Computed values

Mg3Rh2Ag2 (space group No. 65) was studied in r2SCAN meta-GGA, where its unscreened plasma energy of free electrons equals 5.56 eV, its least unscreened plasma energy over polarisations equals 5.50 eV, its plasmonic quality −ε1/ε2 at 633 nm equals 0.74, its sunlight absorbed by an opaque piece equals 31 %, its daylight through a 10 nm film equals 33 % and its width of hyperbolic range equals 0.00 eV.
Within r2SCAN meta-GGA, Ti2SbS (space group R3m) is found to have a unscreened plasma energy of free electrons of 4.04 eV, a lowest plasmon of 19.54 eV, a sunlight absorbed by an opaque piece of 45 %, a daylight through a 10 nm film of 24 %, a width of hyperbolic range of 0.00 eV and a mean interband ε2 from 800 to 2500 nm of 28.
Y2InBi (space group No. 63) was studied in r²SCAN+rVV10, where its unscreened plasma energy of free electrons equals 2.34 eV, its least unscreened plasma energy over polarisations equals 1.44 eV, its lowest plasmon equals 12.99 eV, its sunlight absorbed by an opaque piece equals 56 %, its daylight through a 10 nm film equals 31 % and its width of hyperbolic range equals 0.00 eV.
Within r2SCAN meta-GGA, Y2Rh5Ga2Bi (space group No. 127) is found to have a unscreened plasma energy of free electrons of 3.21 eV, a least unscreened plasma energy over polarisations of 1.42 eV, a lowest plasmon of 13.72 eV, a plasmonic quality −ε1/ε2 at 633 nm of 0.02, a sunlight absorbed by an opaque piece of 44 % and a daylight through a 10 nm film of 26 %.